1. monoclinic TiV2O6 (#8): r2SCAN+U and HSE06 (remark: signs depend on the cell's orientation) e11 component of the piezoelectric stress tensor 0.82 C/m2, e12 component of the piezoelectric stress tensor -1.44 C/m2, e13 component of the piezoelectric stress tensor 1.36 C/m2, e15 component of the piezoelectric stress tensor -1.00 C/m2, e24 component of the piezoelectric stress tensor 0.27 C/m2, e26 component of the piezoelectric stress tensor -0.27 C/m2
2. half-Heusler TiCoAs (#216): r2SCAN meta-GGA (remark: signs depend on the cell's orientation) e14 component of the piezoelectric stress tensor -0.67 C/m2
3. AgZnInSe3 (Cm): r2SCAN+rVV10 and r2SCAN (remark: signs depend on the cell's orientation) e11 component of the piezoelectric stress tensor 0.22 C/m2, e12 component of the piezoelectric stress tensor -0.03 C/m2, e13 component of the piezoelectric stress tensor -0.13 C/m2, e15 component of the piezoelectric stress tensor -0.09 C/m2, e24 component of the piezoelectric stress tensor 0.09 C/m2, e26 component of the piezoelectric stress tensor -0.03 C/m2
4. triclinic AgCu3In4Te8 (#1): r2SCAN+rVV10 and r2SCAN (remark: signs depend on the cell's orientation) e11 component of the piezoelectric stress tensor 0.00 C/m2, e12 component of the piezoelectric stress tensor 0.02 C/m2, e13 component of the piezoelectric stress tensor -0.02 C/m2, e14 component of the piezoelectric stress tensor -0.02 C/m2, e15 component of the piezoelectric stress tensor 0.00 C/m2, e16 component of the piezoelectric stress tensor 0.00 C/m2
5. triclinic ZnIn2Se2S2 (#1): r2SCAN+rVV10 and r2SCAN (remark: signs depend on the cell's orientation) e11 component of the piezoelectric stress tensor -0.03 C/m2, e12 component of the piezoelectric stress tensor -0.03 C/m2, e13 component of the piezoelectric stress tensor -0.03 C/m2, e14 component of the piezoelectric stress tensor 0.21 C/m2, e15 component of the piezoelectric stress tensor -0.07 C/m2, e16 component of the piezoelectric stress tensor 0.01 C/m2
6. triclinic Ba3NbO6 (#1): r2SCAN and HSE06 (remark: signs depend on the cell's orientation) e11 component of the piezoelectric stress tensor 0.81 C/m2, e12 component of the piezoelectric stress tensor 0.40 C/m2, e13 component of the piezoelectric stress tensor -0.13 C/m2, e14 component of the piezoelectric stress tensor 0.18 C/m2, e15 component of the piezoelectric stress tensor 0.23 C/m2, e16 component of the piezoelectric stress tensor 0.43 C/m2
7. cubic ordered Mg0.25Cd0.75Te (#215): r2SCAN+rVV10 and r2SCAN (remark: signs depend on the cell's orientation) e14 component of the piezoelectric stress tensor 0.11 C/m2
8. hexagonal AuCN (#183): r2SCAN+rVV10 and r2SCAN (remark: signs depend on the cell's orientation) e15 component of the piezoelectric stress tensor -0.05 C/m2, e31 component of the piezoelectric stress tensor -0.05 C/m2, e33 component of the piezoelectric stress tensor 0.92 C/m2
9. tetragonal Sr4BiAsO (#107): r2SCAN+rVV10 and r2SCAN (remark: signs depend on the cell's orientation) e15 component of the piezoelectric stress tensor -0.02 C/m2, e31 component of the piezoelectric stress tensor -0.07 C/m2, e33 component of the piezoelectric stress tensor 0.59 C/m2
10. triclinic La3Y13O24 (#1): r2SCAN meta-GGA (remark: signs depend on the cell's orientation) e11 component of the piezoelectric stress tensor 0.09 C/m2, e12 component of the piezoelectric stress tensor -0.01 C/m2, e13 component of the piezoelectric stress tensor 0.03 C/m2, e14 component of the piezoelectric stress tensor -0.03 C/m2, e15 component of the piezoelectric stress tensor -0.02 C/m2, e16 component of the piezoelectric stress tensor 0.02 C/m2
11. K6CoSe4 (P63mc): r2SCAN+rVV10 and HSE06 (remark: signs depend on the cell's orientation) e15 component of the piezoelectric stress tensor 0.04 C/m2, e31 component of the piezoelectric stress tensor 0.16 C/m2, e33 component of the piezoelectric stress tensor -0.41 C/m2
12. tetragonal BeZnSn2As4 (#82): r2SCAN meta-GGA (remark: signs depend on the cell's orientation) e14 component of the piezoelectric stress tensor -0.08 C/m2, e15 component of the piezoelectric stress tensor 0.02 C/m2, e31 component of the piezoelectric stress tensor 0.01 C/m2, e36 component of the piezoelectric stress tensor -0.07 C/m2